Calculated properties

formula	space group	system	functional	result
Li2SiS3	Cmc21	-	time-dependent LDA	position of the main maximum of −Im(1/ε) in TD-DFT 18.2 eV
MoNbCsN4	P63, hexagonal	-	DFT (r2SCAN)	Debye-averaged speed of sound 2.79 km s⁻¹; maximum sound velocity over all directions 5.00 km s⁻¹; minimum sound velocity over all directions 2.46 km s⁻¹; longitudinal acoustic impedance of the polycrystalline aggregate 17.6 MRayl; κ_min (Cahill, 300 K) 0.63 W m⁻¹ K⁻¹
BeCO3 (beryllium carbonate)	Cc, monoclinic	-	r2SCAN, static, by perturbation theory	powder-averaged static SHG coefficient 1.58 pm/V; max. static d_eff (all polarizations parallel) 2.39 pm/V
TlAsO3	R-3	-	hybrid DFT (HSE06)	computed lowest direct bandgap 3.48 eV
Li2GeWN4	Pmn21, orthorhombic	-	DFT (r2SCAN)	formation energy per atom -0.6 eV per atom
Cd2ZrF8·6H2O	C2/c, monoclinic	-	DFT (r2SCAN)	electronic contribution to the dielectric constant 2.34
AlAuNa	Pnma, orthorhombic	-	DFT (r2SCAN)	average volume per atom 20 Å³/atom
Lu4C3	I-43d, cubic	-	DFT (r2SCAN)	average volume per atom 16 Å³/atom
SbI3 (antimony triiodide)	P63/mmc, hexagonal	-	r2SCAN+D4	CBM effective mass 1.30 m_0
Al(SCN)S	P-1	-	r2SCAN+rVV10	lowest optical phonon frequency 30 1/cm; maximum zone-center phonon frequency with LO-TO splitting 2235 1/cm; total hyperbolic bandwidth 293 1/cm; wavenumber of the lowest infrared-active vibration 30 1/cm
NaScTiO4	Pnma	-	DFT (r2SCAN)	net magnetic moment μ 0.0 μ_B/atom
NbCsSe2S	Cmc21, orthorhombic	-	r2SCAN+rVV10	computed band-gap energy 0.3 eV
Pd2NaS3	P63mc, hexagonal	start: r²SCAN	GW (G₀W₀@r2SCAN)	computed band-gap energy 1.7 eV
BiBr2Cl	C2/m, monoclinic	-	r2SCAN+rVV10	formation energy per atom -0.9 eV per atom
Sn2K2O3	R32, rhombohedral	element: K	r2SCAN, harmonic	softest optical mode frequency at the Γ point (r2SCAN, negative for an unstable mode) 30 1/cm; ω_max(Γ) (r2SCAN, no LO-TO splitting) 711 1/cm; lowest cell-doubling phonon frequency (r2SCAN, negative if imaginary) 18 1/cm; r²SCAN minimum phonon frequency (negative if imaginary, otherwise set to 0) 0 1/cm; max. phonon freq. (r2SCAN) 748 1/cm; mean phonon wavenumber at the r²SCAN level 215 1/cm
MgTb6O6Cl8	P-3m1, trigonal	-	r2SCAN+rVV10	formation energy per atom -3.3 eV per atom